compound & symmetry & system & theory & remark & surface energy per unit area [J m-2] \\
\hline
YCu2ScS4 & Pm & (1 1 1)-oriented surface & DFT-r2SCAN & may be polar & 0.56 \\
Pd5Sb3 & C2/c & (3 1 -2)-oriented surface & DFT-r2SCAN & - & 0.64 \\
Hf3O & R-3c & (11-20)-oriented surface & DFT-r2SCAN & - & 2.10 \\
LaAgAl3 & I4mm & (0 0 1)-oriented surface & DFT-r2SCAN & - & 1.29 \\
BaCa6O(PO4)4 & R-3m & (11-20) surface & DFT-r2SCAN & - & 0.87 \\
RaBa3O4 & Pm-3m & (3 1 0)-oriented surface & DFT (LDA) & - & 0.54 \\
Ca7Mg16BeF48 & Cm & (20-1) surface & DFT-r2SCAN & - & 0.54 \\
orthorhombic LaScO3 & Pnma & (101) surface & DFT-r2SCAN & - & 1.42 \\
Cu7Se4 & Pnma & (1 0 1)-oriented surface & DFT-r2SCAN & perhaps lowered by a distortion & 0.19 \\
Ag11MnGeAs3Se16 & Cm & (11-1) surface & r²SCAN+rVV10 & may be polar & 0.41 \\
BaSrC3 & P-1 & (1 0 0)-oriented surface & r²SCAN+rVV10 & - & 0.74 \\
Al2Te3 & P61 & (21-30) surface & r²SCAN+rVV10 & perhaps lowered by a distortion & 0.51 \\